Computed values

rhombohedral Al$_2$In$_3$F$_9$ (R$\bar{3}$c, no. 167); r2SCAN; m$_h$* (ab plane): 3.1 m_0; c-axis hole effective mass: 7.9 m_0
tetragonal In$_2$PoS$_2$ (I4$_1$md, no. 109); r2SCAN+rVV10; m$_h$* (ab plane): 4.1 m_0; c-axis hole effective mass: 2.3 m_0
Cs4Cd2PbSn (Amm2); r2SCAN; m*$_h$,b: 0.80 m_0; c-axis hole effective mass: 2.0 m_0; a-axis hole effective mass: 2.5 m_0
orthorhombic AgLi$_2$PS$_4$ (Pmn2$_1$, no. 31); r2SCAN; c-axis hole effective mass: 1.6 m_0; m*$_h$,b: 3.7 m_0; a-axis hole effective mass: 4.6 m_0